Simulation summary

Q: What does r2SCAN give for near-interfacial C_i defect in a SiO2/Si3N4 stack (1.3 Å into the amorphous SiO2 from interface 2, bonded to 1 N + 1 O + 1 Si at charge +2, bonded to 1 O + 2 Si at charge -2) (remark: one site in one model; one charge is only metastable; its depth differs with its charge; the same calculation in HSE06 missed its lab check)?
A: The +2/+1 CTL referenced to the VBM of amorphous Si3N4 is -0.13 eV.